First-principles data

Calculations on C22H14Cl2F4N6O2Zn (C2) with r²SCAN+rVV10 yield an electrons per atom (filled shells, N 2p) of 3.5, a band centre from the valence band top (filled shells, N 2p) of -5.05 eV, an electrons per atom (filled shells, H 1s) of 0.6, a band centre from the valence band top (filled shells, H 1s) of -6.32 eV, an electrons per atom (filled shells, Cl 3p) of 5.7 and a band centre from the valence band top (filled shells, Cl 3p) of -1.43 eV.
With r²SCAN+rVV10, we obtain for Ba2SnSbP (P2_1/m) (remark: elastically unstable) an elastic constant (C11) of 39.8 GPa, an elastic constant (C12) of 20.4 GPa, an elastic constant (C13) of 26.7 GPa, an elastic constant (C22) of 52.7 GPa, an elastic constant (C23) of 20.9 GPa and an elastic constant (C33) of 35.6 GPa.
With r²SCAN, we obtain for Ti2CoNi9 (P4/mmm) a mean Bader charge (Ti) of 1.45 e, a mean Bader charge (Co) of 0.27 e and a mean Bader charge (Ni) of -0.35 e.
Calculations on ErPtGa (Pnma) with r²SCAN yield an elastic constant (C11) of 159 GPa, an elastic constant (C12) of 91.8 GPa, an elastic constant (C13) of 95.4 GPa, an elastic constant (C22) of 215 GPa, an elastic constant (C23) of 115 GPa and an elastic constant (C33) of 197 GPa.